DFT results

Cs2ThCl6 in Fm-3m, (111) surface, 18.5 Å film / r2SCAN+rVV10 / electron affinity χ 2.01 eV
Rh2CaB2 in Fddd, #70, (010)-oriented surface, film 9.2 angstroms in thickness / rMS-RPBEl / E_vac − EF 4.02 eV
In5ZnTe8 in C2, #5, neutral In vacancy (VIn) (site 2 of 4), 28-atom host supercell / r2SCAN+D3(BJ) / D(E) averaged from about 0.4 eV below to about 0.4 eV above EF 0.285 states/eV per atom
FeVTa6 in I4/mmm, #139, (100)-oriented surface, film 4.5 angstroms in thickness / GAM / D(E) averaged from about 0.2 eV below to about 0.2 eV above EF 1.529 states/eV per atom